Simulation summary

c-silicon, Fe_i-B_Si pair, charge 0, spin 3/2, about C3v symmetry, nucleus: B with 4 Si at 2.07 to 2.13 Å and 1 Fe at 2.26 Å, part of the defect, 2.26 Å from the atom with the most spin / DD-PBE0 on HSE06 geometries / isotropic component of the boron-11 hyperfine interaction -3.87 MHz / A_dip(¹¹B) (A∥ = A_iso + 2A_dip) 0.88 MHz / ¹¹B quadrupolar coupling constant CQ -0.35 MHz / atomic spin population (Voronoi partitioning) 0.039 electrons
BN (boron nitride) (F-43m, no. 216), point defect B_i, charge +2, spin 1/2, about C3v symmetry, nucleus: B with 4 N at 1.47 to 1.71 Å and 1 B at 1.72 Å, 1.72 Å from the atom with the most spin, mean of 3 alike / DD-PBE0 on HSE06 geometries (remark: this charge is never the stable one) / isotropic component of the boron-11 hyperfine interaction -5.98 MHz / A_dip(¹¹B) (A∥ = A_iso + 2A_dip) 3.88 MHz / ¹¹B quadrupolar coupling constant CQ -2.57 MHz / atomic spin population (Voronoi partitioning) 0.022 electrons
4H-SiC (P63mc), B on C's site next to B on Si's site, 4H polytype, charge -1, spin 1/2, on the hexagonal site of Si and the quasi-cubic site of C, about Cs symmetry, nucleus: B with 3 Si at 1.93 to 1.94 Å and 1 B at 2.05 Å, part of the defect and with the most spin / PBEsol on HSE06 geometries / isotropic component of the boron-11 hyperfine interaction 45.1 MHz / A_dip(¹¹B) (A∥ = A_iso + 2A_dip) 21.1 MHz / ¹¹B quadrupolar coupling constant CQ 2.14 MHz / atomic spin population (Voronoi partitioning) 0.318 electrons